With PBEsol, with HSE06's band energies, we obtain for tetragonal Cd2ISb (I-42d) (carriers: electrons) an electron mobility from full matrix elements, along the best axis of 740 cm²/(V s), an electron mobility in the basal plane, where the crystal is tetragonal, trigonal or hexagonal of 740 cm²/(V s), an electron mobility along c, where the crystal is tetragonal, trigonal or hexagonal of 730 cm²/(V s), a weighted electron mobility, the mobility times the density-of-states mass to the power 3/2 of 28 cm²/(V s), a momentum relaxation time of electrons of 51 fs and a size of the Seebeck coefficient with 10¹⁸ electrons per cm³, by that model of 230 μV/K. In the lab, CuBr (sphalerite, F-43m) shows a density of 5.26 g/cm³ (shock-synthesized, metastable contracted cell). Calculations on cubic copper(I) bromide (CuBr) (Fm-3m) with GGA-PBEsol yield a density of 6.53 g/cm³ and a states at Fermi level of 0.04 per eV per atom. Calculations on hexagonal HNbS2 (P6_3/mmc) with rev-vdW-DF2 yield a density of 4.35 g/cm³ and an energy above competing phases of -20 meV/atom. With r²SCAN+rVV10, we obtain for trigonal Br6SbY (P312) a volume of 34 Å³ per atom.